DFT results

Compound; Symmetry; System; Method; Remark; Voronoi spin population of the atom [electrons]; l = 0 projected spin population in the atom's PAW sphere [electrons]; net p-electron spin within the atom's projector augmented-wave sphere [electrons]; d-orbital spin population in the atom's PAW sphere [electrons]
rutile germanium oxide; P42/mnm; complex formed by a nitrogen atom occupying an oxygen lattice site and a nitrogen atom occupying an oxygen lattice site, charge +1, spin 1/2, about C1 symmetry, nucleus: Ge with 5 O at 1.87 to 1.89 Å and 1 N at 2.08 Å, 3.11 Å from the atom with the most spin; HSE06; this charge is never the stable one; 0.024; 0.007; 0.013; 0.005